Computed values

1. Rh(CH2CHCHCH2)(ads) → Rh(ads) + CH2CHCHCH2(ads) on Rh(100): harmonic transition-state theory on RPBE//rev-vdW-DF2 log10 k_fwd (s⁻¹) at 200 °C 7.7, log10 k_fwd (s⁻¹) at 300 °C 8.6, log10 k_fwd (s⁻¹) at 400 °C 9.2, log10 kb (s⁻¹ per site, unit coverages) at 300 °C 8.3
2. reaction Al(N(CH3)2)3* → Al(N(CH3)2)2* + N(CH3)2* on Al-terminated RuAl(100) precovered with 1.9 chd per nm², 1.61 nm² cell, chd: 1,3-cyclohexadiene: harmonic transition-state theory on rev-vdW-DF2 (remark: this method missed its lab check on clean surfaces' barriers; the layer rearranges into a higher form than its reference, and a lower one may exist; may be too fast, as any rise to the separated fragments isn't counted) log10 k_fwd (s⁻¹) at 200 °C 5.8, log10 k_fwd (s⁻¹) at 300 °C 7.0, log10 k_fwd (s⁻¹) at 400 °C 7.9, log10 of the reactive sticking coefficient at 300 °C, neglecting site blocking by the layer -3.5
3. elementary step *BOC(CH3)(CHC(CH3)(O)) → *acac + *B over Ir(100), acac: acetylacetonate: harmonic transition-state theory on rev-vdW-DF2 (remark: this method missed its lab check on barriers; the barrier may be too low, as DFT didn't follow the whole path) log10 k_fwd (s⁻¹) at 200 °C 0.5, log10 k_fwd (s⁻¹) at 300 °C 2.8, log10 k_fwd (s⁻¹) at 400 °C 4.5, log10 kb (s⁻¹ per site, unit coverages) at 300 °C 4.4
4. reaction C6H6* → cyclo[CCHCHCHCHCH]* + H* on Ru/Si-terminated CsCl-type RuSi(110) precovered with 14.4 Si per nm², slab area 0.97 × 10⁻¹⁴ cm² per cell: harmonic transition-state theory on RPBE//rev-vdW-DF2 (remark: the reactant is unbound in this method, so this means little) log10 k_fwd (s⁻¹) at 200 °C -0.3, log10 k_fwd (s⁻¹) at 300 °C 1.9, log10 k_fwd (s⁻¹) at 400 °C 3.4
5. Ru(CH2CHCHCH2)(CO)3* + O* → Ru(CH2CHCHCH2)(CO)2* + CO2* on Ru(0001): harmonic transition-state theory on RPBE//rev-vdW-DF2 (remark: a ligand is bound by another atom than usual; the saddle is only one stage's, and another may be higher; DFT didn't follow the whole path) log10 k_fwd (s⁻¹ per site, unit coverages) at 200 °C -8.4, log10 k_fwd (s⁻¹ per site, unit coverages) at 300 °C -4.5, log10 k_fwd (s⁻¹ per site, unit coverages) at 400 °C -1.8
6. the reaction CH3CH2OH* → CH3CHOH* + H* on Mo(110) precovered with 5.3 I per nm², 1.12 nm² cell: harmonic transition-state theory on optB88-vdW//rev-vdW-DF2 (remark: the same calculation in rev-vdW-DF2 missed its lab check on clean surfaces' barriers; the layer rearranges into a higher form than its reference, and a lower one may exist; the barrier may be too high, as the path starts above the reactants' lowest state) log10 k_fwd (s⁻¹) at 200 °C 1.0, log10 k_fwd (s⁻¹) at 300 °C 2.9, log10 k_fwd (s⁻¹) at 400 °C 4.3, log10 kb (s⁻¹ per site, unit coverages) at 300 °C 6.8
7. the reaction SiH3CH3* → SiH2CH3* + H* on Ni/Si-terminated NiSi(111) precovered with 1.9 dmap per nm², 1.54 nm² cell, dmap: 1-dimethylamino-2-propoxide: harmonic transition-state theory on RPBE//rev-vdW-DF2 (remark: an adsorbed state may be short-lived; the layer has a lower arrangement that the search missed; the saddle has no imaginary mode on a rigid slab; the barrier may be too low, as DFT didn't follow the whole path; the reactant is unbound in this method, so this means little) log10 k_fwd (s⁻¹) at 200 °C 9.0, log10 k_fwd (s⁻¹) at 300 °C 9.3, log10 k_fwd (s⁻¹) at 400 °C 9.5
8. the reaction MoCl4* + Si* → MoCl3* + SiCl* on Mo/Si-terminated tetragonal MoSi2(110): harmonic transition-state theory on rev-vdW-DF2 (remark: this method missed its lab check on barriers) log10 k_fwd (s⁻¹ per site, unit coverages) at 200 °C 0.9, log10 k_fwd (s⁻¹ per site, unit coverages) at 300 °C 3.1, log10 k_fwd (s⁻¹ per site, unit coverages) at 400 °C 4.7, log10 kb (s⁻¹ per site, unit coverages) at 300 °C 8.9
9. the reaction Al(CH3CH(CH2)CH3)I* → AlI* + CH3CH(CH2)CH3* on Al/Cu-terminated θ-CuAl2(101): harmonic transition-state theory on rev-vdW-DF2 (remark: this method missed its lab check on barriers) log10 k_fwd (s⁻¹) at 200 °C 3.5, log10 k_fwd (s⁻¹) at 300 °C 5.1, log10 k_fwd (s⁻¹) at 400 °C 6.2, log10 kb (s⁻¹ per site, unit coverages) at 300 °C 6.4
10. reaction AlCpI2* → AlI2* + (Cp)* on Al/Cu-terminated η2-CuAl(001) (axes b < c < a): harmonic transition-state theory on RPBE//rev-vdW-DF2 (remark: an adsorbate's ring lies on the surface, and has nearly left its metal) log10 k_fwd (s⁻¹) at 200 °C 2.3, log10 k_fwd (s⁻¹) at 300 °C 4.2, log10 k_fwd (s⁻¹) at 400 °C 5.6